According to DFT (PBEsol), Ag5Sr (F-43m, #216) (P = 1 GPa) (remark: doubtful) has a D(E) averaged from about 0.2 eV below to about 0.2 eV above EF of 0.507 states/eV per atom.